monoclinic Sb$_3$Se$_4$Br (C2/m) by GGA-PBEsol → effective mass of electrons 0.24 m_e
orthorhombic GaIn$_2$S$_3$ (Immm) by PET-MAD-S 1.6 (machine-learned potential) (remark: without LO-TO splitting) → highest phonon wavenumber at q = 0 (without LO–TO splitting) 214 cm^-1
orthorhombic MoW$_3$S$_8$ (Imm2), +0.75% shear, axes [100] and [010] by PBE+D3(BJ) → m$_h$* (harmonic average over directions) 0.659 m_e, energy difference ΔE with respect to the unstrained lattice 0.069 meV atom⁻¹, shear stress σ$_s$ 0.164 GPa
trigonal ZnHgCdTe$_3$ (P3m1), -2.4% biaxial strain parallel to (0001) by Stillinger-Weber (force field) (remark: without LO-TO splitting) → highest phonon wavenumber at q = 0 (without LO–TO splitting) 269 cm^-1
monoclinic Ga$_8$Se$_5$S$_3$ (Cm) by LDA → effective mass of electrons 0.14 m_e
CsHg4As3 (P4/mmm), on the lattice of CsCd4As3 by PET-MAD-S 1.6 (machine-learned potential) (remark: without LO-TO splitting) → highest phonon wavenumber at q = 0 (without LO–TO splitting) 149 cm^-1
WSeTe, free-standing 2D crystal, strained +1% along both in-plane axes by MS2 → energy difference ΔE with respect to the unstrained lattice 2.608 meV atom⁻¹, average in-plane stress σ$_{2D}$ (+ tensile, − compressive) 1.283 N/m
cinnabar (HgS) (P3221), -1% biaxial strain in the (0001) plane by PBE+D3(BJ) → computed minimum direct energy gap 1.192 eV [experiment: unstrained HgS (red HgS, P3121): band gap 2.1 eV]